DFT results

HSE06 run on 4H-SiC (space group P6_3mc), Ge_{Si}-Be_{Si} associate, 4H polytype, charge -1, spin 1/2, on the hexagonal site of Si and the hexagonal site of Si, about C1 symmetry, nucleus: Be with 3 C at 1.83 to 1.84 Å, part of the defect, 2.23 Å from the atom with the most spin finished: ⁹Be hyperfine tensor principal value of least absolute size = 0.24 MHz, principal ⁹Be hyperfine coupling of middle magnitude = 4.43 MHz, principal ⁹Be hyperfine coupling largest in magnitude = 4.80 MHz